Simulation summary

At the PET-MAD-S 1.6 (machine-learned potential) level, CuAu-I ordered In₀.₅Ga₀.₅As (space group P4̄m2) (uniaxially strained by +3% along [110], zero transverse strain) shows a strain energy E_s of 6.248 meV atom⁻¹ and a tension-positive uniaxial stress of 2.546 GPa.